Computed values

formula	symmetry	case	method	remark	result	lab value
Al2Se3 (aluminum selenide)	P6_1, hexagonal	(11-21) slab	r²SCAN	perhaps lowered by a distortion	specific surface energy 0.53 J m⁻²	-
rubidium platinum tin telluride (Rb2Pt3SnTe6)	R-3m, rhombohedral	-	HSE06	-	computed Eg^dir 0.20 eV; computed band-gap energy (incl. SOC) 0.25 eV	-
CaW4Ru45Os6	P3m1	-	r²SCAN	-	ΔHf 0.01 eV atom⁻¹	-
potassium yttrium germanide (KY4Ge5)	Pmma, orthorhombic	-	r²SCAN	-	maximum atomic magnetic moment μ_max 0.01 μB; magnetisation μ0M 0.01 T; modulus of the electron spin polarization P(EF) 0.00 %	-
scandium rhodium sulfide (Sc3RhS6)	R3, rhombohedral	-	r²SCAN+rVV10	-	net magnetization 0.00 Bohr magnetons per atom	-
brookite titanium dioxide(210) surface	-	on: cation	r²SCAN+U	-	H2O adsorption energy at a metal or metalloid cation site -1.20 eV; NH3 adsorption energy at a metal or metalloid cation site -1.28 eV; cation-site adsorption energy of H2O relative to that of NH3 0.09 eV	-
RbAuTi2Nb2O10	P2_1/m, monoclinic	-	HSE06	-	computed bandgap energy 3.04 eV	-
potassium copper oxide (KCu3O4)	P4/mmm, tetragonal	-	r²SCAN+U+rVV10	-	B0 67 GPa	-
Ba-Pt-Al compound BaPtAl	R-3m, rhombohedral	-	r²SCAN+rVV10	-	B0 22 GPa	-
GaGePN4	R3, rhombohedral	-	HSE06	-	computed Eg^dir 4.91 eV; computed band-gap energy (incl. SOC) 4.83 eV; ρ 4.76 g/cm3; decomposition energy (negative if stable) -74 meV atom⁻¹	-
Pd3Pt3SiBi2(10-10) surface	P-62m, hexagonal	slab: large	learned potential, on a structure that it relaxed and DFT didn't	-	machine-learning force field (MLFF) adsorption energy ΔE_ads of O at a geometry relaxed only with the MLFF 1.90 eV; OH adsorption energy from a machine learning potential (structure relaxed with that potential, not DFT) 0.59 eV; machine-learning force field (MLFF) ΔE_ads(O) − ΔE_ads(OH) after MLFF relaxation with no DFT refinement 1.31 eV	-
TaMo7Ge4Si12	P4/mmm, tetragonal	-	r²SCAN	-	B0 205 GPa	-
Ba2MgB6O12	R-3	(01-15) surface	DD-RSH-CAM, with the vacuum from r²SCAN	-	IP (DD-RSH-CAM, most stable surface) 9.24 eV	-
orthorhombic Ni3Sn2	-	-	r²SCAN	-	ΔHf -0.21 eV atom⁻¹	Ni3Sn2 (phase not stated): formation enthalpy = -155 kJ/mol (293 K)
Sc-Ta-W-Re compound Sc2Ta2W3Re2	I4/mmm, tetragonal	-	r²SCAN	-	average volume per atom 17.6 Å3/atom	-
Rh4Ge3Bi	R3, rhombohedral	-	r²SCAN+rVV10	-	ΔHf -0.31 eV atom⁻¹	-
gadolinium iridium silicide (Gd2Ir3Si)	R-3m, rhombohedral	-	r²SCAN	-	ΔHf -0.96 eV atom⁻¹	-
ytterbium hafnium tantalum carbide (Yb2HfTa2C5)	P2/m, monoclinic	-	r²SCAN	-	decomposition energy (negative if stable) 17 meV atom⁻¹; D(EF) 0.38 per eV per atom	-
Al13AsP10S3(41-50) surface	P3, trigonal	-	r²SCAN+rVV10	may be polar	specific surface energy 1.07 J m⁻²	-
ordered Mg0.5Cd0.5Te	Pna2_1, orthorhombic	carriers: holes	HSE06 with spin-orbit coupling where it matters, averaged at 300 K, over all directions	-	average hole effective mass (HSE06) 0.85 mₑ	-
ScZr2N	Cmmm	-	r²SCAN	-	average volume per atom 18.3 Å3/atom	-
silver zinc telluride (AgZnTe2)	I-42d, tetragonal	(001) slab	r²SCAN	-	specific surface energy 0.22 J m⁻²	-
AgCuZnSiS4(211) surface	I-4, tetragonal	-	r²SCAN	-	specific surface energy 0.59 J m⁻²	-
Fe2RhBO6	P2_1/c, monoclinic	-	r²SCAN+U	-	OH adsorption free energy 0.65 eV; η_OER 0.29 V; reaction Gibbs energy ΔG of the OH-to-O step 1.31 eV	-